CHCCHC* → CCHC* + CH* on Rh(111) / RPBE//rev-vdW-DF2 (remark: a much lower path may exist) / activation barrier from the adsorbed reactant 1.28 eV
the reaction SiCl* → Cl* + Si* on Si-terminated Mo5Si3(110) / RPBE//rev-vdW-DF2 (remark: the saddle is mainly another motion than the bond's breaking) / activation barrier from the adsorbed reactant 0.93 eV
SiH2Cl2_ads → SiH2Cl_ads + Cl_ads on silicon-terminated TaSi2(10-12) / rev-vdW-DF2 (remark: this method missed its lab check) / activation barrier from the adsorbed reactant 0.25 eV / energy of the transition state relative to the gas-phase reactant -0.63 eV
reaction Ni(Me-amd)* → Ni* + Me-amd* on Al/Ni-terminated NiAl(110) precovered with 12.8 Al per nm², 0.94 nm² cell, Me-amd: N,N'-dimethylacetamidinate / rev-vdW-DF2 (remark: this method missed its lab check on clean surfaces' barriers; the surface itself rearranges) / activation barrier from the adsorbed reactant 0.27 eV / reverse activation barrier from the separately adsorbed products 0.64 eV / energy of the transition state less that on the clean surface, both relative to the gas -1.93 eV
CH3NC(CH3)NCH(ads) → CH3NC(CH3)NC(ads) + H(ads) on CoSi(100) with mixed Co/Si termination / r2SCAN+rVV10//rev-vdW-DF2 (remark: the same calculation in rev-vdW-DF2 missed its lab check; the saddle has no imaginary mode on a rigid slab; a much lower path may exist; the slab's lower magnetic state isn't used) / activation barrier from the adsorbed reactant 1.09 eV
reaction CH3CHCHC* → CH2CHCHC* + H* on Si-terminated ZrSi2(021) (axes c < a < b) / r2SCAN+rVV10//rev-vdW-DF2 (remark: the same calculation in rev-vdW-DF2 missed its lab check) / activation barrier from the adsorbed reactant 1.48 eV
H2(a) → 2 H(a) over Mo(321) / rev-vdW-DF2 (remark: this method missed its lab check; it probably has a faster way to split) / activation barrier from the adsorbed reactant 0.04 eV / energy of the transition state relative to the gas-phase reactant -0.40 eV
SiH2F(ads) → SiH2(ads) + F(ads) on Si-terminated C54-phase TiSi2(111) / RPBE//rev-vdW-DF2 / activation barrier from the adsorbed reactant 0.23 eV
decomposition of adsorbed CH2CH to adsorbed CH2C and adsorbed H on the nitrogen-terminated (10-11) face of ε-TaN / optB88-vdW//rev-vdW-DF2 (remark: the same calculation in rev-vdW-DF2 missed its lab check) / activation barrier from the adsorbed reactant 0.89 eV
C2H6(a) → 2 CH3(a) over Ru(10-11) / r2SCAN+rVV10//rev-vdW-DF2 (remark: the same calculation in rev-vdW-DF2 missed its lab check; only an estimate, as no saddle converged) / activation barrier from the adsorbed reactant 1.80 eV / energy of the transition state relative to the gas-phase reactant 1.32 eV
decomposition of surface-bound CH2CO to surface-bound CH2C and oxygen adatom on Co(0001) / RPBE//rev-vdW-DF2 / activation barrier from the adsorbed reactant 0.92 eV / energy of the transition state relative to the gas-phase reactant 0.55 eV
reaction Al(iPr-amd)(CH3)* → Al(CH3)* + iPr-amd* on Cu(111), iPr-amd: N,N'-diisopropylacetamidinate / r2SCAN+rVV10//rev-vdW-DF2 (remark: the same calculation in rev-vdW-DF2 missed its lab check; the saddle has no imaginary mode on a rigid slab) / activation barrier from the adsorbed reactant 1.17 eV